Calculated properties

With r²SCAN+D3(BJ)-ATM, we obtain for Na2SrO2 (P-3m1) a cell volume per atom of 14.8 Å³/atom.
Calculations on Rb2LiTiCl6(10-10) (P-3m1) (18.1 Å thick) with DFT-HSE06 yield a specific surface energy of 0.09 J m-2.
With MS0, we obtain for IrRh2Pt(11-20) (R-3m) (6.8 Å thick) an electronic density of states near the Fermi level (within about 0.2 eV) of 1.423 states/eV per atom.
Calculations on Cs2ZnPo2 (C2/c) with r²SCANh yield a calculated largest gap near EF of 2.272 eV and a calculated energy of the lowest unoccupied state relative to the highest occupied state of 2.272 eV.
With MS2, we obtain for Mg2Ga(0001) (P63/mmc) (21.6 Å thick) an electronic density of states near the Fermi level (within about 0.2 eV) of 0.365 states/eV per atom.
Calculations on LaAu3Al3(0 1 0) (Pmmn) (10.6 Å thick) with DFT-r2SCAN yield a specific surface energy of 1.35 J m-2.
With WC, we obtain for TiVC(1 0 0) (I-4m2) (8.2 Å thick) (remark: doubtful: it includes the strain energy of another functional's geometry) a specific surface energy of 2.34 J m-2.
With BEEF-vdW, we obtain for GaBi3 (Pm-3m) an electronic density of states near the Fermi level (within about 0.4 eV) of 0.573 states/eV per atom.